Calculated properties

r2SCAN meta-GGA predicts that CuAcO3 (Pm-3m, no. 221) has a volume-specific absorption cross-section σ_abs/V of a small sphere in H₂O (400–700 nm) of 41 μm²/μm³ and a volume-specific absorption cross-section σ_abs/V of a small sphere in H₂O (700–1350 nm) of 7.4 μm²/μm³.
r2SCAN+rVV10 gives Bi4In2MgBa2 (C2/m, no. 12) an Im ε_inter at ħω = 3 eV of 17 and an Im ε_inter at ħω = 5 eV of 6.1.
r2SCAN meta-GGA predicts that Nb3GeB (Cmcm, no. 63) has a ⟨ε2^inter⟩ (800–2500 nm) of 40.
r2SCAN + SOC gives K8O3Br2 (C2/m, no. 12) a spin splitting of the valence band of 0.00 meV, a VB spin-splitting coefficient α of 0.00 eV Å, a conduction-electron spin splitting of 0.00 meV and a conduction band spin splitting parameter αc of 0.00 eV Å.
r2SCAN meta-GGA predicts that Ru2RhPt (Pmma) has an average Ru Bader charge of 0.16 e, an average Rh Bader charge of 0.04 e and an average Pt Bader charge of -0.36 e.
r2SCAN meta-GGA gives Cr5HfP3 (P21/m, no. 11) an E_f of -0.57 eV per atom.
r2SCAN+rVV10 predicts that C13H11Cl2N (P-1, no. 2) has a minimum C–H interatomic distance of 1.08 Å, a minimum C–N interatomic distance of 1.32 Å, a C–C nearest-neighbor distance of 1.37 Å and a minimum C–Cl interatomic distance of 1.74 Å.
r2SCAN+U gives MgCoSn2V3(PO4)6 (P1) a number of 3d electrons per cobalt atom in filled states of 7.2, a centroid of the occupied Co 3d PDOS (E_VBM = 0) of -3.60 eV, a number of 5s electrons per tin atom in filled states of 1.8, a centroid of the occupied Sn 5s PDOS (E_VBM = 0) of -4.48 eV, a number of 5p electrons per tin atom in filled states of 0.9 and a centroid of the occupied Sn 5p PDOS (E_VBM = 0) of -4.48 eV.
r2SCAN+U gives SnCr2MnO6 (R3, no. 146) an electron DOS mass mde of 3.2 mₑ, an effective conduction band density of states (300 K) of 1.4e+20 cm⁻³, an energy difference from the first conduction band to the next with the same spin of 0.25 eV, an energy separation to the opposite-spin conduction band minimum of 0.22 eV, a hole effective mass mp* of 5.6 mₑ and a density-of-states mass md* for holes of 8.3 mₑ.
r2SCAN+rVV10 predicts that SeI3 (C2/m, no. 12) has a number of 4p electrons per selenium atom in filled states of 3.9, a centroid of the occupied Se 4p PDOS (E_VBM = 0) of -3.61 eV, a number of 5p electrons per iodine atom in filled states of 5.0 and a centroid of the occupied I 5p PDOS (E_VBM = 0) of -1.98 eV.
r2SCAN+rVV10 gives Bi2SrTe4 (R-3m, no. 166) an energy offset between the first and second valence bands of 0.59 eV.
r2SCAN meta-GGA predicts that ZnCuNb (P21/m, no. 11) has a magnitude of e²qQ/h at the Cu site of 2.59 MHz, a frequency of the uppermost Cu NQR line of 1.30 MHz, a Vzz(Zn) of 3.81 ×10²¹ V/m², an electric field gradient asymmetry η at the zinc nucleus of 0.15, a magnitude of e²qQ/h at the Zn site of 11.2 MHz and a frequency of the uppermost Zn NQR line of 3.35 MHz.